Calculated properties

When La10Ge3P3 in P-62m is calculated with r2SCAN meta-GGA, the L* (CIELAB colour) is 72, the redness (a*) is 3, the colour coordinate b* is 2 and the chroma C* is 4. We ran r2SCAN + spin-orbit coupling on Rb2BrF in P4/nmm and found that its valence-band spin-splitting energy is 0.00 meV, its valence-band spin-splitting constant is 0.00 eV Å, its conduction-band spin splitting is 0.00 meV and its spin-splitting parameter α of the conduction band is 0.00 eV Å. We ran r2SCAN+U on K2HgUCl6 in R3 and found that its in-plane (ab) hole effective mass is 7.2 m_e and its m*h,∥c is 5.6 m_e. When At₂BrLa in No. 63 is calculated with r2SCAN+rVV10, the occupied Br 4p band center relative to the valence band maximum is -2.60 eV. We ran r2SCAN meta-GGA on BCaCuN in No. 129 and found that its volume-normalized absorption cross section of a small nanosphere in water (400–700 nm) is 32 μm²/μm³ and its volume-normalized absorption cross section of a small nanosphere in water (700–1350 nm) is 11 μm²/μm³. We ran r2SCAN+rVV10 shifted to the HSE06 gap on C₁₈H₂₄K₂O₈S₂ in No. 2 and found that its long-wavelength limit of the optical refractive index n∞ is 1.68, its electronic part of the relative permittivity (εel) is 2.81, its 589 nm refractive index is 1.71, its long-wavelength refractive-index anisotropy is 0.199, its birefringence Δn at 589 nm is 0.229 and its Abbe number Vd is 32. We ran r2SCAN meta-GGA on HfCuGaAl in Pmmm and found that its bare conduction-electron plasma energy Ep is 5.28 eV, its minimum principal-axis bare plasma energy ħω_p,min is 4.90 eV, its lowest volume plasmon energy Ep is 16.40 eV, its solar absorptance of an opaque sample is 45 %, its daylight transmission at 10 nm thickness is 25 % and its spectral extent of optical hyperbolicity is 0.00 eV. We ran r2SCAN meta-GGA on La6RuRh in R-3 and found that its avg. Bader charge (La) is 0.69 e, its avg. Bader charge (Ru) is -2.13 e and its avg. Bader charge (Rh) is -2.04 e.